Computed values

Compound	Space group	Theory	Result
CrHg6	Fm-3m	DFT (PBEsol)	density of electronic states g(E) within roughly 0.2 eV on either side of the Fermi level 0.546 states/eV per atom; electron spin polarization in an energy window around EF 18.14 %; largest on-site spin moment 3.678 μ_B
rhombohedral TaNbC2	R-3m, no. 166	r2SCAN meta-GGA	density of electronic states g(E) within roughly 0.2 eV on either side of the Fermi level 0.326 states/eV per atom; average band velocity magnitude at EF 7.681 10⁵ m/s